monolayer Rh/Ir(111) surface with oxygen adsorbed from 10 L of O2 at 450 K / PET-MAD (a learned potential) / adsorption energy E_ads of the final O adatoms: -2.04 eV / mean adsorption energy of oxygen: -2.52 eV
Σ = 5 (310) CSL boundary in Mo containing one tight-site vacancy per 2-fold cell / LDA (SIESTA, unrelaxed, minimal basis) / specific resistance AR: 0.6045 fΩ m²
a-Ni0.50Si0.50/Si contact sample #3 with Si-site C in the film (site #3, neighbors 3 × Ni, 2 × Si) / a tunnelling model on r2SCAN (VASP, relaxed) / decimal logarithm of the specific contact resistivity in ohm cm²: -8.75
Σ5(210) GB in Co with interstitial B at site 1 / LDA (VASP) / grain boundary segregation energy per defect: -2.39 eV / grain-boundary energy γGB: -1.33 J m⁻²
oxygen adlayer on a Be(0001) slab at +4.5% strain with the second metal layer replaced by Ni / PET-MAD (a learned potential) / ΔE_ads(O, θ = 1/4 ML): -5.36 eV / differential O adsorption energy from 1/4 to 1/2 ML: -5.53 eV / incremental adsorption energy of O from 1/2 to 1 ML coverage: -4.49 eV / ω⊥ of adsorbed O at θ = 1/4 ML: 478 1/cm
Ga for Si in plane 3 (site 1, with 4 Si as neighbours) at a contact of amorphous Zr0.50Si0.50 on Si, sample 3 / PET-MAD (a learned potential, unrelaxed) / bulk-to-site segregation energy: -0.00108 eV
O2 on the oxygen-precovered (0001) surface of zirconium (1/4 monolayer O) / r2SCAN (VASP) / O2 dissociation barrier: 0.00 eV / O2 dissociative adsorption energy E_ads: -12.0 eV / surface work function (WF) before interaction with the incident O2: 4.07 eV
P migration along O-Si⁴⁺-O in a-SiO2 (model B, around site 140, Si-O-Si angles 164° and 145°) / PET-MAD (a learned potential) / reaction energy of the hop: -0.168 eV / activation barrier Ea for the diffusion jump: 0.385 eV
a (10-13) grain boundary in Ru with its roomy atom taken out, in a 2-fold cell / r2SCAN (our DFT code, on a learned potential's structure) / specific resistance AR: 0.4759 fΩ m²
a-Ti0.62Si0.38/Si contact sample #2 with Si-site Sb in the film (site #11, neighbors 6 × Ti, 2 × Si) / r²SCAN / extra volume due to the impurity atom: 9.37 Å3 / energy retained once the dopant has been removed: 0.00028 eV / magnitude of the residual volume change after removing the dopant: 0.0077 Å3
2-fold supercell of the Σ9(114) GB in Cu with C_i in each of voids 1 and 3 plus a monovacancy at the large-volume site / PET-MAD (a learned potential) / grain boundary segregation energy per defect: -0.24 eV / grain-boundary energy γGB: 0.823 J m⁻² / volume expansion per unit boundary area: 0.551 Å
Σ5(210) GB in Mo with interstitial C at site 1 / PET-MAD (a learned potential) / grain boundary segregation energy per defect: -2.17 eV / grain-boundary energy γGB: 0.384 J m⁻² / volume expansion per unit boundary area: 0.324 Å
H3Si–SiH3 bond insertion by Al(SH) / MP2 (PySCF) / reaction energy ΔE: -95.00 kJ/mol / singlet–triplet splitting of the attacking species: 214.77 kJ/mol
substitutional Se on Si site 1 (1 Ge and 3 Si neighbors) in layer 4 of the a-Ti0.33(Si,Ge)0.67/Si0.5Ge0.5 interface (sample 4) / a tunnelling model on r2SCAN (VASP, relaxed) / decimal logarithm of the specific contact resistivity in ohm cm²: -9.44
Σ = 3 (111) boundary in copper with oxygen occupying interstice 3 and the host atom removed from the spacious site (3-fold cell) / PET-MAD (a learned potential) / grain boundary segregation energy per defect: -0.453 eV / grain-boundary energy γGB: 0.291 J m⁻² / volume expansion per unit boundary area: 1.19 Å
Si(001)/SiO2 interface model B at +4.0% strain with C diffusing along NH-Si(IV)-O around site 12 (one O replaced by NH, Si-O-Si angles 138° and 133°) / PET-MAD (a learned potential) / form. energy w.r.t. the atom in c-Si: 3.43 eV / reaction energy of the hop: 0.716 eV
a Σ3(111) grain boundary in Ir with Si for its roomy atom, in a 2-fold cell / r2SCAN (our DFT code, on a learned potential's structure, mesh ang: 32, transmission mesh ang: 180) / specific resistance AR: 0.7974 fΩ m²
a Σ27(552) grain boundary in Mo with S for its roomy atom and S for its tight atom / PET-MAD (a learned potential) / grain boundary segregation energy per defect: -1.81 eV / volume expansion per unit boundary area: 1.06 Å
H3Sn–SnH3 bond insertion by GaI / MP2 (Psi4) / insertion barrier height: 90.55 kJ/mol / reaction energy ΔE: -42.57 kJ/mol / singlet–triplet splitting of the attacking species: 305.83 kJ/mol
silicon migration pathway O–Si(IV)–O at the interface of SiO2 with (001)-oriented silicon (model B, around site 1, 123° and 150° Si–O–Si angles) under an applied strain of -3.0% / PET-MAD (a learned potential) / reaction energy of the hop: -0.924 eV / activation barrier Ea for the diffusion jump: 0.501 eV
N hopping along Si⁰-Al(for Si²⁺)-O at a Si(111)/SiO2 interface, model A (entry 66: Si-Si 2.35 Å, Si-O-Si 148°) at -1.2% strain / PET-MAD (a learned potential) / form. energy w.r.t. the atom in c-Si: -2.85 eV / reaction energy of the hop: 5.08 eV
a (10-15) grain boundary in Ru, second form, with O in hole 3 and O for its roomy atom and O for its tight atom / LDA (CP2K, unrelaxed, minimal basis) / specific resistance AR: 0.6191 fΩ m²
substitutional P on Si site 1 (1 Ge and 3 Si neighbors) in layer 5 of the a-Ti0.62(Si,Ge)0.38/Si0.5Ge0.5 interface (sample 3) / r2SCAN (VASP, relaxed) / bulk-to-site segregation energy: -0.663 eV / change in electron barrier height (ΔΦB,n): -0.767 eV / extra volume due to the impurity atom: -1.92 Å3
Se hopping along Si³⁺-O-Si⁴⁺ at a Si(001)/SiO2 interface, model A (across 12: Si-O-Si 140°) / HSE06 (CP2K, on a learned potential's structure) / reaction energy of the hop: 0.017 eV / activation barrier Ea for the diffusion jump: 1.36 eV